Q: What does rev-vdW-DF2 give for Ni-terminated δ-Ni2Si(100) with H substituted for one Ni atom 4.4 Å below the surface (b < a < c, H relaxed to the side of the vacancy, includes forming the vacancy)?
A: The height of H relative to the top atomic plane of the clean surface is -3.34 Å, the off-site relaxation distance of hydrogen is 1.15 Å, the distance from the hydrogen atom to its nearest nickel neighbor is 1.62 Å, the H Bader charge is -0.15 e and the maximum host-atom displacement Δr_max is 0.13 Å.

Task: estimate the rev-vdW-DF2 result for substitutional H on one Al site 2.8 Å below the Al-terminated RuAl(100) surface (including vacancy formation, with H sitting at the side of the vacancy).
Answer: height of H relative to the top atomic plane of the clean surface -3.82 Å, off-site relaxation distance of hydrogen 1.12 Å, distance from the hydrogen atom to its nearest ruthenium neighbor 1.81 Å, distance from the hydrogen atom to its nearest aluminum neighbor 2.09 Å, H Bader charge -0.20 e and maximum host-atom displacement Δr_max 0.14 Å